InGaZnO4 (amorphous), O atom (neighbours Ga at 1.86 Å (which has 4 O), In at 2.22 Å (4 O), In at 2.25 Å (6 O); 2.78 Å from the defect) at an O vacancy (charge +1; the missing O was bonded to 2 In and 2 Zn; nearest metals In at 2.1 Å, Zn at 2.4 Å, In at 2.4 Å, Zn at 2.8 Å and Zn at 3.8 Å) by r²SCAN (remark: a learned potential made the glass; it may ionize in a larger cell; this form is never the stable one in HSE06) -> s-orbital spin population in the atom's PAW sphere 0.013 electrons, p-orbital spin population in the atom's PAW sphere 0.038 electrons